Computed values

gas-phase reaction WCl3(NMe2)3 → WCl2(NMe2)3 + Cl by ωB97M-V//PBE0-D3(BJ) (remark: the functionals disagree widely) => bond dissociation enthalpy at 298 K 256.4 kJ/mol, Gibbs energy of reaction at 298 K and 1 bar 214 kJ/mol, Gibbs energy of reaction at 500 K and 1 bar 185 kJ/mol, Gibbs energy of reaction at 700 K and 1 bar 157 kJ/mol